Within r²SCAN, the (101) surface of NaGdO2 (I41/amd) is found to have a surface energy γ of 0.81 J/m^2.

Within HSE, SnCdAg$_2$Te$_4$ (#121) is found to have a calculated band-gap energy of 0.61 eV.